According to PET-OMat-S (machine-learned potential), ZrGe2C3 [Imm2, #44] (remark: without LO-TO splitting) has a highest zone-center phonon frequency of 679 cm-1.
At the r²SCAN level, CrAu5 [C2/m, #12] (remark: not the ground state) shows a lattice constant a of 5.025 Å, a lattice constant b of 8.729 Å, a lattice constant c of 5.001 Å, a density of 16.64 g/cm³, a mean distance to the nearest neighbour of 2.875 Å and a mean distance from Cr to its 12 nearest neighbours of 2.895 Å.
At the HSE06 level, Sr2Mg2CdAgSn4 [C222] shows a density of states within about 0.4 eV of the Fermi level of 0.205 states/eV per atom, a shear modulus (Hill average) of 24.65 GPa, a Young's modulus (Hill average) of 62.50 GPa, a highest zone-centre vibration of the computed cell of 231.4 cm⁻¹, a Poisson's ratio (Hill average) of 0.268 and a longitudinal speed of sound in a polycrystal of 3.740 km/s.
At the HSE06 level, TlPS3 [Immm, #71] (on the lattice of CsPS3) shows a mean distance to the nearest neighbour of 2.295 Å and a mean distance from the Tl site to its 10 nearest neighbours of 3.729 Å.
According to SevenNet-l3i5 (machine-learned potential), Sc6O [P-31m, #162] has a volume of 20.3 Å³/atom.
At the r²SCAN level, CaIrGa3 [I4mm, #107] (on the lattice of CaIrSn3) shows a mean distance to the nearest neighbour of 2.568 Å and a mean distance from the Ga site to its first shell of neighbours of 2.431 Å.
According to r²SCAN, Ba2Cd6BiSb [Amm2] (on the lattice of Ba2In6BiSb) has a mean distance to the nearest neighbour of 3.115 Å and a mean distance from the Cd site to its first shell of neighbours of 3.193 Å.
According to PBEsol, Ti4IrZn3 [P4/mmm, #123] has a volume of 14.8 Å³/atom.